Calculated properties

- SiH3(NiPr2) adsorbed on 4H-SiC(0001), with one H on each top Si atom, coverage 1.02 per nm², intact: r2SCAN+rVV10 shortest nonbonded H···H distance between adsorbate and surface 2.40 Å
- MeSH adsorbed on diamond(100)-(2×1), with one H on each dimer atom, coverage 0.99 per nm², intact: r2SCAN+rVV10 shortest nonbonded H···H distance between adsorbate and surface 2.26 Å, largest change in C–H bond distance upon adsorption 0.002 Å, largest change in S–H bond distance upon adsorption 0.002 Å, largest change in S–C bond distance upon adsorption 0.001 Å
- SiH2(NHtBu)2 adsorbed on Si(111), with one CH3 on each top Si atom, molecularly adsorbed at 0.65 per nm²: r2SCAN+rVV10 shortest nonbonded H···H distance between adsorbate and surface 2.23 Å
- SiHMe3 adsorbed on TiN(111), with a full layer of NH in the places of the next N, molecularly adsorbed at 1.08 per nm²: r2SCAN+rVV10 (remark: an idealized termination) shortest nonbonded H···H distance between adsorbate and surface 2.11 Å
- tBuNH2 adsorbed on Si0.5Ge0.5(100)-(2×1), with one H on each dimer atom, coverage 0.82 per nm², intact: r2SCAN+rVV10 (remark: one random arrangement of the alloy) shortest nonbonded H···H distance between adsorbate and surface 2.29 Å